Calculated properties

Compound; Symmetry; Theory; Remark; net magnetic moment μ [Bohr magnetons per atom]
NaLaS2; C2; r²SCAN; -; 0.0
hexagonal WTe2; No. 194; HSE06+D3; -; 0.0
orthorhombic RaRhGe; No. 62; r²SCAN; -; 0.0
PdSe; R-3m; r²SCAN+rVV10; -; 0.0
orthorhombic LaGaGeO5; No. 55; r²SCAN; -; 0.0
tetragonal Ca2Ti2O5Cl2; No. 139; rev-vdW-DF2; -; 0.0
triclinic La2PO2; No. 2; r²SCAN; -; 0.0
rhombohedral Sr3(BO3)2; No. 167; r²SCAN; -; 0.0
pyrochlore Y2Ge2O7; -; LDA; -; 0.0
tetragonal HfCo2Ge2; No. 139; r²SCAN; -; 0.0
tetragonal NdPt2Si2; No. 129; r²SCAN; 4f moments left out; 0.0
tetragonal LaZrGe; No. 139; r²SCAN; -; 0.5
trigonal PbCu2SiS4; No. 152; r²SCAN; -; 0.0
monoclinic LiMg6Zn2ScO10; No. 12; r²SCAN; -; 0.0
FeCoSi2; P21; r²SCAN; -; 0.3
orthorhombic CuAsSe2; No. 62; r²SCAN+rVV10; -; 0.0
monoclinic Li8(O2)(PO4)2; No. 12; r²SCAN; -; 0.0
rhombohedral Cs2ThB6O12; No. 148; r²SCAN+rVV10; -; 0.0
cubic Ba2RhTaO6; No. 225; r²SCAN; -; 0.0
tetragonal TlCuI2; No. 119; HSE06+D3; -; 0.0
Ni2AuSn4; R-3m; r²SCAN; -; 0.0
Sr2MnFeO6; P4/mmm; r²SCAN; -; 0.0
ScSiTe; P4/nmm; r²SCAN+D4; -; 0.0
cubic BaAu; No. 225; PBE; -; 0.0
tetragonal Cs3MgICl4; No. 140; r²SCAN+rVV10; -; 0.0
cubic NiHg; No. 221; r²SCAN; -; 0.0
orthorhombic TmRhSb; No. 62; PBEsol; 4f moments left out; 0.0
tetragonal NaTlCdF6; No. 107; r²SCAN; -; 0.0
scheelite-type CaSeO4; -; r²SCAN; -; 0.0
MgSO4; R-3c; r²SCAN; -; 0.0
tetragonal CsHf3Sb2; No. 123; r²SCAN+rVV10; -; 0.0
orthorhombic ThScGe4; No. 38; r²SCAN; -; 0.0